FePSe (P21/c), (010) surface, ending in PSe over Fe, from the bulk band edges | r2SCAN | ionization potential: 5.0 eV